Simulation summary

Calculations on Zn3RhSe4 (P-43m) with r2SCAN yield a largest atomic magnetic moment of 1.57 μB, a saturation magnetization of 0.00 T and an energy by which FM order is favored over the best competing order of -122.2 meV per magnetic atom.
With r2SCAN, we obtain for PdSc15O16(SeO3)8 (P1) (remark: the magnetic order is undecided) a largest atomic magnetic moment of 0.59 μB and a saturation magnetization of 0.01 T.
Calculations on Ba2TiTaO6 (Fm-3m) with r2SCAN (remark: the magnetic order is undecided) yield a largest atomic magnetic moment of 0.40 μB, a saturation magnetization of 0.07 T, an unsigned degree of spin polarisation at E_F of 26 % and an energy by which FM order is favored over the best competing order of 1 meV per magnetic atom.
Calculations on SrFe7Sc15InS32 (R3m) with r2SCAN yield a largest atomic magnetic moment of 3.35 μB, a saturation magnetization of 0.04 T and an energy by which FM order is favored over the best competing order of -14 meV per magnetic atom.
Calculations on CaNi4B (P6/mmm) with PBEsol (remark: the magnetic order is undecided) yield a largest atomic magnetic moment of 0.39 μB, a saturation magnetization of 0.08 T, an unsigned degree of spin polarisation at E_F of 26 % and an energy by which FM order is favored over the best competing order of -1 meV per magnetic atom.
With r2SCAN, we obtain for MnCo2Si2 (P-3m1) a largest atomic magnetic moment of 3.14 μB, a saturation magnetization of 0.00 T, an unsigned degree of spin polarisation at E_F of 0.00 % and an energy by which FM order is favored over the best competing order of -31 meV per magnetic atom.
With r2SCAN, we obtain for GdCuO2 (R-3m) a largest atomic magnetic moment of 6.86 μB, a saturation magnetization of 0.00 T and an energy by which FM order is favored over the best competing order of -4 meV per magnetic atom.
With r2SCAN, we obtain for Pb3Ru3O10 (I41/amd) a largest atomic magnetic moment of 1.07 μB, a saturation magnetization of 0.00 T and an unsigned degree of spin polarisation at E_F of 0.00 %.
With r2SCAN, we obtain for Eu2Pa2O7 (Fd-3m) (remark: the magnetic order is undecided) a largest atomic magnetic moment of 6.49 μB, a saturation magnetization of 0.87 T, an unsigned degree of spin polarisation at E_F of 80 % and an energy by which FM order is favored over the best competing order of 3 meV per magnetic atom.
Calculations on MnAl7Nb8O31F (P1) with r2SCAN (remark: the magnetic order is undecided) yield a largest atomic magnetic moment of 3.87 μB, a saturation magnetization of 0.10 T and an energy by which FM order is favored over the best competing order of 0.0 meV per magnetic atom.
With r2SCAN, we obtain for GeIrO4 (P2/m) a largest atomic magnetic moment of 0.52 μB, a saturation magnetization of 0.00 T and an energy by which FM order is favored over the best competing order of -3 meV per magnetic atom.
Calculations on Lu2NiAl (Fm-3m) with r2SCAN yield a largest atomic magnetic moment of 0.58 μB, a saturation magnetization of 0.00 T, an unsigned degree of spin polarisation at E_F of 0.00 % and an energy by which FM order is favored over the best competing order of -23 meV per magnetic atom.
With r2SCAN+rVV10, we obtain for Sc3RuBr4 (P21/m) a largest atomic magnetic moment of 0.25 μB, a saturation magnetization of 0.00 T and an energy by which FM order is favored over the best competing order of -21 meV per magnetic atom.
Calculations on CdPt2Ru3O12 (Cmmm) with r2SCAN yield a largest atomic magnetic moment of 0.97 μB, a saturation magnetization of 0.00 T and an unsigned degree of spin polarisation at E_F of 0.00 %.
Calculations on Bi10MnTe7 (P-3m1) with r2SCAN+rVV10 yield a largest atomic magnetic moment of 4.50 μB, a saturation magnetization of 0.00 T, an unsigned degree of spin polarisation at E_F of 0.00 % and an energy by which FM order is favored over the best competing order of -17 meV per magnetic atom.
With r2SCAN, we obtain for MgNi8Pt19Ag8 (P-3m1) (remark: the magnetic order is undecided) a largest atomic magnetic moment of 1.15 μB, a saturation magnetization of 0.00 T, an unsigned degree of spin polarisation at E_F of 0.00 % and an energy by which FM order is favored over the best competing order of -2 meV per magnetic atom.
Calculations on Ba2RhPd (Pmma) with r2SCAN (remark: the magnetic order is undecided) yield a largest atomic magnetic moment of 0.28 μB, a saturation magnetization of 0.03 T, an unsigned degree of spin polarisation at E_F of 20 % and an energy by which FM order is favored over the best competing order of 1 meV per magnetic atom.
Calculations on Ni3IrPt2 (P3m1) with r2SCAN yield a largest atomic magnetic moment of 1.04 μB, a saturation magnetization of 0.00 T, an unsigned degree of spin polarisation at E_F of 0.00 % and an energy by which FM order is favored over the best competing order of -8 meV per magnetic atom.
Calculations on NiSiF6 (R-3) with r2SCAN+U+rVV10 (remark: the magnetic order is undecided) yield a largest atomic magnetic moment of 1.78 μB, a saturation magnetization of 0.28 T and an energy by which FM order is favored over the best competing order of 0.0 meV per magnetic atom.
Calculations on Ca10CoCr9O38(O2) (C2) with r2SCAN+U (remark: the magnetic order is undecided) yield a largest atomic magnetic moment of 2.61 μB, a saturation magnetization of 0.07 T and an energy by which FM order is favored over the best competing order of -0.1 meV per magnetic atom.
With r2SCAN+rVV10, we obtain for vanadium(II) sulfide (P1) a largest atomic magnetic moment of 1.97 μB, a saturation magnetization of 0.00 T and an energy by which FM order is favored over the best competing order of -272 meV per magnetic atom.
With r2SCAN, we obtain for Pt3Au (R3m) (remark: the magnetic order is undecided) a largest atomic magnetic moment of 0.29 μB, a saturation magnetization of 0.11 T, an unsigned degree of spin polarisation at E_F of 19 % and an energy by which FM order is favored over the best competing order of 2 meV per magnetic atom.
Calculations on AcO (R-3m) with r2SCAN+rVV10 (remark: the magnetic order is undecided) yield a largest atomic magnetic moment of 0.07 μB, a saturation magnetization of 0.08 T and an unsigned degree of spin polarisation at E_F of 8 %.
Calculations on Zr2VAl3 (R-3m) with PBEsol yield a largest atomic magnetic moment of 1.20 μB, a saturation magnetization of 0.00 T, an unsigned degree of spin polarisation at E_F of 0.00 % and an energy by which FM order is favored over the best competing order of -49 meV per magnetic atom.
Calculations on Han purple (BaCuSi2O6) (I4/mmm) with HSE06 yield a largest atomic magnetic moment of 0.74 μB, a saturation magnetization of 0.00 T and an energy by which FM order is favored over the best competing order of -3 meV per magnetic atom.
With r2SCAN+U, we obtain for CuCoO2 (P42/mmc) a largest atomic magnetic moment of 2.43 μB, a saturation magnetization of 0.00 T and an energy by which FM order is favored over the best competing order of -36 meV per magnetic atom.
With OFR2, we obtain for MnAuHg (I4mm) a largest atomic magnetic moment of 4.12 μB, a saturation magnetization of 0.96 T, an unsigned degree of spin polarisation at E_F of 14 % and an energy by which FM order is favored over the best competing order of 36 meV per magnetic atom.
Calculations on LaRhPO (P4/nmm) with r2SCAN (remark: the magnetic order is undecided) yield a largest atomic magnetic moment of 0.29 μB, a saturation magnetization of 0.06 T, an unsigned degree of spin polarisation at E_F of 32 % and an energy by which FM order is favored over the best competing order of 0.0 meV per magnetic atom.
With PBEsol, we obtain for Co21Zn2C6 (Fm-3m) (remark: the magnetic order is undecided) a largest atomic magnetic moment of 1.62 μB, a saturation magnetization of 0.69 T, an unsigned degree of spin polarisation at E_F of 2 % and an energy by which FM order is favored over the best competing order of 4 meV per magnetic atom.
With r2SCAN+rVV10, we obtain for Ca3EuSe2S2 (I4/mmm) (remark: the magnetic order is undecided) a largest atomic magnetic moment of 6.78 μB, a saturation magnetization of 0.41 T, an unsigned degree of spin polarisation at E_F of 92 % and an energy by which FM order is favored over the best competing order of 2 meV per magnetic atom.
Calculations on InV2O5 (Cmcm) with r2SCAN (remark: the magnetic order is undecided) yield a largest atomic magnetic moment of 1.14 μB, a saturation magnetization of 0.36 T, an unsigned degree of spin polarisation at E_F of 100 % and an energy by which FM order is favored over the best competing order of 3 meV per magnetic atom.
Calculations on MgNiIr5CdB2 (P42/mnm) with r2SCAN (remark: the magnetic order is undecided) yield a largest atomic magnetic moment of 0.89 μB, a saturation magnetization of 0.11 T, an unsigned degree of spin polarisation at E_F of 9 % and an energy by which FM order is favored over the best competing order of 2 meV per magnetic atom.